{"compound": "tungsten palladium germanide (WPdGe)", "space_group": "P-62m, No. 189", "method": "r2SCAN+rVV10", "electronic density of states near the Fermi level (within about 0.2 eV) [states/eV per atom]": 0.632}
{"compound": "tantalum tungsten molybdenum nitride (TaW2MoN4)", "space_group": "P3m1, No. 156", "system": "(0001)-plane biaxial strain: +2.4%", "method": "r2SCAN meta-GGA", "electronic density of states near the Fermi level (within about 0.2 eV) [states/eV per atom]": 0.690}
{"compound": "manganese gallium aluminum silicide (Mn2GaAl2Si)", "space_group": "P4mm, No. 99", "method": "DFT (PBE)", "electronic density of states near the Fermi level (within about 0.2 eV) [states/eV per atom]": 0.304, "spin polarisation near the Fermi level [%]": -2.84, "highest spin magnetic moment among all atomic sites [μ_B]": 1.941}
{"compound": "Co-Pt-Al compound CoPtAl5", "space_group": "Cm, No. 8", "system": "fixed CoNiAl5 cell", "method": "r2SCAN meta-GGA", "electronic density of states near the Fermi level (within about 0.2 eV) [states/eV per atom]": 0.335}
{"compound": "RuNiGe4", "space_group": "R-3m", "method": "r2SCAN meta-GGA", "electronic density of states near the Fermi level (within about 0.2 eV) [states/eV per atom]": 0.428}
{"compound": "Tb2BiO2", "space_group": "I4/mmm", "method": "r2SCAN meta-GGA", "electronic density of states near the Fermi level (within about 0.2 eV) [states/eV per atom]": 0.545, "spin polarisation near the Fermi level [%]": -77.83, "highest spin magnetic moment among all atomic sites [μ_B]": 5.798}
{"compound": "ordered Ta0.2Nb0.8C", "space_group": "C2/m, No. 12", "system": "fixed TaNb4N5 cell", "method": "DFT (PBE)", "electronic density of states near the Fermi level (within about 0.2 eV) [states/eV per atom]": 0.338}
{"compound": "ordered Sn1.5Ge0.5C", "space_group": "Imm2, No. 44", "method": "DFT (PBE)", "electronic density of states near the Fermi level (within about 0.2 eV) [states/eV per atom]": 0.300}
{"compound": "Fe2CoNi", "space_group": "Cm", "system": "at 10 GPa", "method": "DFT (PBEsol)", "electronic density of states near the Fermi level (within about 0.2 eV) [states/eV per atom]": 0.960, "Fermi velocity averaged over the Fermi surface [10⁵ m/s]": 2.534, "spin polarisation near the Fermi level [%]": -45.64, "highest spin magnetic moment among all atomic sites [μ_B]": 2.502}
{"compound": "GeTiCSn", "space_group": "Pmm2, No. 25", "method": "DFT (PBEsol)", "electronic density of states near the Fermi level (within about 0.2 eV) [states/eV per atom]": 0.588, "Fermi velocity averaged over the Fermi surface [10⁵ m/s]": 3.865}
{"compound": "strontium aluminum bismuth oxide (Sr2AlBiO6)", "space_group": "P4/mmm, No. 123", "method": "DFT (PBE)", "remark": "doubtful", "electronic density of states near the Fermi level (within about 0.2 eV) [states/eV per atom]": 0.076}
{"compound": "tungsten chromium sulfide (WCrS4)", "space_group": "P-6m2, No. 187", "system": "fixed WCrSe4 cell", "method": "rev-vdW-DF2", "remark": "doubtful", "electronic density of states near the Fermi level (within about 0.2 eV) [states/eV per atom]": 0.144}